Calculated properties

1. Mo6YbS8 [R-3], (11-20)-oriented surface: r²SCAN (remark: on (11−20), C next to Mo, H to Mo and S) barrier to splitting adsorbed CH4 in r2SCAN 1.48 eV, barrier to splitting gaseous CH4 in r2SCAN 1.231 eV, transition-state energy for splitting CH4 in r2SCAN 1.23 eV
2. strontium dioxide (SrO2) [I4/mmm], (001)-oriented surface: r²SCAN (remark: on (001), nearest to O) barrier to splitting adsorbed CH4 in r2SCAN 1.90 eV, barrier to splitting gaseous CH4 in r2SCAN 1.787 eV, transition-state energy for splitting CH4 in r2SCAN 1.79 eV
3. scandium(II) oxide (ScO) [Fm-3m], (100)-oriented surface: r²SCAN (remark: on (100), next to Sc) barrier to splitting adsorbed CH4 in r2SCAN 0.83 eV, barrier to splitting gaseous CH4 in r2SCAN 0.739 eV, energy of CH4's fragments side by side in r2SCAN -0.94 eV, transition-state energy for splitting CH4 in r2SCAN 0.74 eV
4. SnLaBa [I4/mmm], (001)-oriented surface: r²SCAN (remark: on (001), C next to Ba, H to Ba and Sn) barrier to splitting adsorbed CH4 in r2SCAN 1.57 eV, barrier to splitting gaseous CH4 in r2SCAN 1.463 eV, transition-state energy for splitting CH4 in r2SCAN 1.46 eV